Task: estimate the HSE06-D3(BJ) result for the band of the Si-O stretch of OH bonded to Hf and Si (one mode per cell) at the reacting site before the step O-HfCl3* + H2O2 → O-HfCl2(OOH)* + HCl (earlier: HfCl4 binds at O-H and loses Cl as HCl) on α-cristobalite SiO2(101) with a single-silanol density of 4.9 nm⁻² (1.6 nm² supercell) (remark: such values missed their lab check in r2SCAN+rVV10; less sure, as it couples to atoms that were held).
Answer: band position (harmonic approximation) 838 1/cm